DFT results

With DFT (PBEsol), we obtain for RhIr$_{2}$Te$_{6}$ (space group No. 12) an average volume per atom of 23 Å^3/atom. Calculations on a (100)-oriented Ca$_{3}$Mg$_{2}$Al$_{7}$ surface (space group No. 12) (thickness t = 4.6 Å) with HSE03 yield a work function Φ of 3.4 eV. With vdW-DF-cx, we obtain for Al$_{6}$N$_{5}$P (space group No. 146) a computed bandgap of 2.7 eV. With HSE06 hybrid DFT, we obtain for CuHgInTe3 (space group Cm) a computed bandgap of 0.5 eV. With DFT-LDA, we obtain for W$_{3}$MoS$_{5}$Te$_{3}$ (space group No. 8) a computed widest band gap in the vicinity of the Fermi level of 0.715 eV and a computed gap between the highest occupied and lowest unoccupied levels of 0.715 eV. With DFT-LDA, we obtain for Ir2Co3 (space group I4/mmm) a computed bandgap of 0.0 eV. With r2SCAN meta-GGA, we obtain for a neutral Ba vacancy (next to 3 O and 3 S) in Ba3OS2 (space group P-3m1) (24-atom cell) an average outward displacement of the defect's nearest neighbors of 0.220 Å and a maximum atomic displacement in the host lattice of 0.364 Å. Calculations on a (10$\bar{1}$0)-oriented BeZn$_{2}$STe$_{2}$ surface (space group No. 186) (thickness t = 10.4 Å) with SOGGA yield an electron affinity (EA) of 3.6 eV.